DFT-PBEsol run on Pt segregated at the Σ5 (210)[001] symmetric tilt grain boundary in fcc Rh, one solute atom per 0.81 nm² (remark: the same calculation in r2SCAN missed its lab check) finished: segregation energy from a substitutional site in bulk Rh (negative if bound) (most stable site) = -0.28 eV